{"formula": "gas-phase dissociative electron attachment e⁻ + AlCl2(hfac) → AlCl(hfac) + Cl⁻", "case": "hfac: hexafluoroacetylacetonato", "xc": "B2GP-PLYP-D3(BJ)//ωB97X-D3(BJ)", "remark": "not checked against measurements", "thermochemical threshold energy at 0 K [eV]": 1.03}
{"formula": "gas-phase dissociative electron attachment e⁻ + HfMeCl2 → HfCl2 + CH3⁻", "xc": "CCSD(T)//ωB97X-D3(BJ)", "remark": "not checked against measurements; spin-contaminated", "thermochemical threshold energy at 0 K [eV]": 2.98}
{"formula": "Br⁺ fragment ion production via e⁻ + IrBr4 → IrBr3 + Br⁺ + 2e⁻ in the gas phase", "xc": "PBE0-D3(BJ)//ωB97X-D3(BJ)", "remark": "not checked against measurements; a ground state's spin is unsure", "thermochemical threshold energy at 0 K [eV]": 13.68}
{"formula": "gas-phase dissociative electron attachment e⁻ + C3H8 → nPr + H⁻", "case": "parent molecule: propane", "xc": "CCSD(T)//ωB97X-D3(BJ)", "remark": "not checked against measurements", "thermochemical threshold energy at 0 K [eV]": 3.57}
{"formula": "the gas-phase ion-pair formation e⁻ + HMe-amd → CH3NHC(CH3)NCH2⁺ + H⁻ + e⁻", "case": "parent molecule: N,N'-dimethylacetamidine", "xc": "r2SCAN-D4//ωB97X-D3(BJ)", "remark": "not checked against measurements", "thermochemical threshold energy at 0 K [eV]": 8.56}
{"formula": "InH3⁻ formation through loss of neutral AsH3 in DEA to gaseous InH3(AsH3)", "xc": "PBE0-D3(BJ)//ωB97X-D3(BJ)", "remark": "not checked against measurements", "thermochemical threshold energy at 0 K [eV]": -0.24}
{"formula": "the gas-phase ion-pair formation e⁻ + In(PH3) → In⁻ + PH3⁺ + e⁻", "xc": "r2SCAN-D4//ωB97X-D3(BJ)", "remark": "not checked against measurements; an atom's spin-orbit lowering may be too small", "thermochemical threshold energy at 0 K [eV]": 9.42}
{"formula": "RuF(CO)3⁻ formation through loss of neutral CO in DEA to gaseous RuF(CO)4", "xc": "PBE0-D3(BJ)//ωB97X-D3(BJ)", "remark": "not checked against measurements", "thermochemical threshold energy at 0 K [eV]": -1.58}
{"formula": "gas-phase dissociative ionization e⁻ + TeCl(SMe) → Te(SMe)⁺ + Cl + 2 e⁻", "xc": "CCSD(T)//ωB97X-D3(BJ)", "remark": "not checked against measurements; a ground state's spin is unsure", "thermochemical threshold energy at 0 K [eV]": 10.77}
{"formula": "gas-phase DEA reaction AsO2F + e⁻ → AsOF⁻ + O", "xc": "ωB97M-V//ωB97X-D3(BJ)", "remark": "not checked against measurements", "thermochemical threshold energy at 0 K [eV]": 1.19}
{"formula": "gas-phase ion-pair formation e⁻ + Rh(MeCp)(CO)2 → Rh(MeCp)(CO)⁻ + CO⁺ + e⁻", "xc": "r2SCAN-D4//ωB97X-D3(BJ)", "remark": "not checked against measurements", "thermochemical threshold energy at 0 K [eV]": 14.85}
{"formula": "gas-phase dissociative ionization e⁻ + InEt3 → InEt2⁺ + C2H5 + 2 e⁻", "xc": "CCSD(T)//ωB97X-D3(BJ)", "remark": "not checked against measurements", "thermochemical threshold energy at 0 K [eV]": 8.18}
{"formula": "the gas-phase dissociative ionization e⁻ + Si(SiCl3)Cl → SiCl + SiCl3⁺ + 2 e⁻", "xc": "CCSD(T)//ωB97X-D3(BJ)", "remark": "not checked against measurements", "thermochemical threshold energy at 0 K [eV]": 10.39}
{"formula": "F⁺ fragment ion production via e⁻ + SiF(NH3) → Si(NH3) + F⁺ + 2e⁻ in the gas phase", "xc": "CCSD(T)//ωB97X-D3(BJ)", "remark": "not checked against measurements", "thermochemical threshold energy at 0 K [eV]": 23.18}
{"formula": "gas-phase dissociative electron attachment e⁻ + Sb(OEt)3 → Sb(OEt)2 + OEt⁻", "xc": "B2GP-PLYP-D3(BJ)//ωB97X-D3(BJ)", "remark": "not checked against measurements", "thermochemical threshold energy at 0 K [eV]": 1.68}
{"formula": "gas-phase dissociative ionization e⁻ + EtPO3H2 → CH3CH2P(O)OH + OH⁺ + 2 e⁻", "case": "parent molecule: ethylphosphonic acid", "xc": "ωB97M-V//ωB97X-D3(BJ)", "remark": "not checked against measurements", "thermochemical threshold energy at 0 K [eV]": 18.10}